Computed values

formula & space group & method & computed bandgap energy [eV] \\
\hline
Cs2C2O4 & P21/c, monoclinic & HSE06 & 5.91 \\
Zn2Ni6Ge & P-62m, hexagonal & HSE06 & 0.00 \\